First-principles data

According to LDA, a neutral rhenium-on-scandium antisite (next to 12 Re, 1 Sc and 3 U) in Re8USc3 in P3m1 (36-atom host supercell) has a density of electronic states g(E) within roughly 0.4 eV on either side of the Fermi level of 1.113 states/eV per atom, a total magnetic moment per cell of 0.000 Bohr magnetons and a max. atomic spin moment m_s of 0.000 Bohr magnetons.
According to LDA, copper on the nickel site (next to 4 Fe, 4 Ni and 4 Pt) in Ni5Pt2Fe2Mn in P4/mmm (dopant: Cu, 20%) has a density of electronic states g(E) within roughly 0.4 eV on either side of the Fermi level of 1.553 states/eV per atom, a near-E_F spin polarization of -2.69 %, a total magnetic moment per cell of 4.431 Bohr magnetons and a max. atomic spin moment m_s of 2.648 Bohr magnetons.
According to r2SCAN, VNaCs2I6 in P-3m1 (remark: doubtful: the run may have ended in a false, metastable or unconverged electronic or spin state) has a density of electronic states g(E) within roughly 0.4 eV on either side of the Fermi level of 0.391 states/eV per atom and a near-E_F spin polarization of 87.00 %.
At the OFR2 level, inverse perovskite InSc3N shows a density of electronic states g(E) within roughly 0.4 eV on either side of the Fermi level of 0.470 states/eV per atom.
At the optB86b-vdW level, shandite-type Pb2Rh3S2 shows a density of electronic states g(E) within roughly 0.4 eV on either side of the Fermi level of 0.511 states/eV per atom.
At the r2SCAN-L level, Pt5Se9Te in P1 shows a density of electronic states g(E) within roughly 0.4 eV on either side of the Fermi level of 0.268 states/eV per atom.
At the r2SCAN+SOC level, a neutral native sulfur interstitial in Nb2Ba3S7 in I4/mmm (24-atom host supercell) shows a density of electronic states g(E) within roughly 0.4 eV on either side of the Fermi level of 0.262 states/eV per atom.
At the vdW-DF-C09 level, cobalt on the copper site in GaCuHf2 in Fm-3m (dopant: Co, 25%) (remark: doubtful: the cells may differ in a second way, such as a distortion that only some of them made, so their differences needn't come from the stated change) shows a density of electronic states g(E) within roughly 0.4 eV on either side of the Fermi level of 0.633 states/eV per atom.